DFT (r2SCAN) gives Mn3Al [P63/mmc] a shear modulus G of 68 GPa and a Young's modulus E of 162 GPa.
r2SCAN+U gives Cu3SrO4 [Cmmm, orthorhombic] a shear modulus G of 46 GPa and a Young's modulus E of 120 GPa.
DFT (PBEsol) gives Mo2VC2 [R-3m, rhombohedral] a shear modulus G of 137 GPa and a Young's modulus E of 356 GPa.
r2SCAN+U gives VMg7O8 [R-3m, rhombohedral] a shear modulus G of 132 GPa and a Young's modulus E of 313 GPa.
DFT (r2SCAN) predicts that CuMn3 [P4/nmm, tetragonal] has a shear modulus G of 56 GPa and a Young's modulus E of 141 GPa.
r2SCAN+U gives MoFe2O4 [C2/m, monoclinic] a shear modulus G of 57 GPa and a Young's modulus E of 155 GPa.
r2SCAN+U predicts that Mo4Al2O9 [P321, trigonal] has a shear modulus G of 92 GPa and a Young's modulus E of 240 GPa.
DFT (r2SCAN) predicts that ZrN [P63/mmc, hexagonal] has a shear modulus G of 174.5 GPa and a Young's modulus E of 427 GPa. When ZrN (Fm-3m) is measured, the shear modulus is 160 GPa. When ZrN (fcc, Fm-3m) is measured, the Young's modulus is 510 GPa.
r2SCAN+rVV10 gives PbBa3Se4 [Pm-3m, cubic] a shear modulus G of 23 GPa and a Young's modulus E of 59 GPa.
DFT (r2SCAN) gives NiCa2LiN2 [P42/mnm, tetragonal] a shear modulus G of 44 GPa and a Young's modulus E of 113 GPa.
DFT (r2SCAN) predicts that IrCr [P-6m2, hexagonal] has a shear modulus G of 135 GPa and a Young's modulus E of 336 GPa.
DFT (r2SCAN) gives Zr2K2Rb4Se2BrClF8 [P4mm, tetragonal] a shear modulus G of 10 GPa and a Young's modulus E of 26 GPa.
DFT (r2SCAN) predicts that VTi2LiS4 [P-3m1, trigonal] has a shear modulus G of 54 GPa and a Young's modulus E of 129 GPa.
r2SCAN+rVV10 predicts that OsTe2Cl12 [P-1, triclinic] has a shear modulus G of 6 GPa and a Young's modulus E of 17 GPa.
DFT (r2SCAN) predicts that Re4FeAlB2 [P-6m2] has a shear modulus G of 134 GPa and a Young's modulus E of 345 GPa.
DFT (PBEsol) predicts that Fe4NbZr [F-43m, cubic] has a shear modulus G of 77 GPa and a Young's modulus E of 204 GPa.
DFT (r2SCAN) gives Pd7Ge [Fm-3m, cubic] a shear modulus G of 40 GPa and a Young's modulus E of 112 GPa.
r2SCAN+U gives Cu6B12O25 [C2, monoclinic] a shear modulus G of 115 GPa and a Young's modulus E of 287 GPa.
DFT (r2SCAN) gives GaAuMn [P63/mmc, hexagonal] a shear modulus G of 38 GPa and a Young's modulus E of 101 GPa.
DFT (r2SCAN) predicts that Pb2Mn11As6 [P-3m1, trigonal] has a shear modulus G of 26 GPa and a Young's modulus E of 68 GPa.
DFT (r2SCAN) gives PtNiCo2 [P4/mmm, tetragonal] a shear modulus G of 95 GPa and a Young's modulus E of 250 GPa.
DFT (r2SCAN) gives Al3OF7 [Cmcm, orthorhombic] a shear modulus G of 62 GPa and a Young's modulus E of 152 GPa.
r2SCAN+rVV10 gives Ti2ScSe6 [P-31m, trigonal] a shear modulus G of 20 GPa and a Young's modulus E of 51 GPa.
r2SCAN+rVV10 predicts that Li7SbS2 [Imm2, orthorhombic] has a shear modulus G of 25 GPa and a Young's modulus E of 60 GPa.
r2SCAN+rVV10 predicts that LiZn2ScS4 [P-3m1] has a shear modulus G of 32 GPa and a Young's modulus E of 82 GPa.
DFT (r2SCAN) predicts that Lu3Cr2Si3 [Cmcm] has a shear modulus G of 69.7 GPa and a Young's modulus E of 168 GPa.
DFT (r2SCAN) gives V3Mn2Co [P-3m1] a shear modulus G of 115 GPa and a Young's modulus E of 269 GPa.
DFT (r2SCAN) gives Ir8Fe3Ge [P-62m, hexagonal] a shear modulus G of 125 GPa and a Young's modulus E of 327 GPa.
DFT (r2SCAN) predicts that Cr4Mg2ScLiSi4 [Pm, monoclinic] has a shear modulus G of 47 GPa and a Young's modulus E of 119 GPa.
r2SCAN+U predicts that CuLiO2 [I41/a, tetragonal] has a shear modulus G of 55 GPa and a Young's modulus E of 139 GPa.
DFT (r2SCAN) gives Fe9Hf2Th [P63/mmc, hexagonal] a shear modulus G of 78 GPa and a Young's modulus E of 198 GPa.
r2SCAN+rVV10 gives Zr3TlF13 [P-3m1, trigonal] a shear modulus G of 28 GPa and a Young's modulus E of 70 GPa.